Calculated properties

[MEAM (force field)] CrFeCo₄ intermetallic [P1̄]: modulus of rigidity (Hill average) = 68.58 GPa, VRH Young's modulus = 185.2 GPa, frequency of the highest optical mode at Γ in the computed cell = 301.1 cm-1, formation energy referenced to the Cmcm phases of CrCo₂ and FeCo₂ = 3.359 meV atom⁻¹, Poisson's ratio (Voigt–Reuss–Hill average) = 0.350, polycrystalline longitudinal sound velocity = 5.933 km/s
[GW (G0W0 from r²SCAN)] AsNbO₄ [P2₁]: calculated max. energy gap near EF = 4.884 eV, calculated energy gap between occupied and unoccupied states = 4.884 eV
[r²SCAN+rVV10] ScFe6Ge4 [R-3m], (0001) surface, 13.1 Å film (remark: not the ground state): WF = 5.16 eV
[HISS] Sc₂RuCo intermetallic [P4/mmm], (110) facet, 8.8 Å film: WF = 3.92 eV
[r²SCAN] SrPd₂Al intermetallic [P6₃/mmc], neutral Al vacancy (V_Al), 32-atom cell: density of electronic states g(E) within roughly 0.4 eV on either side of the Fermi level = 0.419 states/eV per atom
[GGA-PBEsol] (112̄0)-oriented ZnCaSbH surface [R3m], 4.3 Å film: electron affinity χ = 2.84 eV
[r²SCAN+D4] (112̄0)-oriented Zn₂Hg₂S₃Te surface [P3m1], 6.1 Å film: E_vac − E_VBM = 5.71 eV
[PBEsol+DMFT] Sc₂MnGe₂ (scandium manganese germanide) [P4/mbm], (100) facet, 13.0 Å film (remark: not the ground state): largest long-lived d-shell local moment in the paramagnetic state = 3.669 μB, largest instantaneous d-electron local moment = 3.782 μB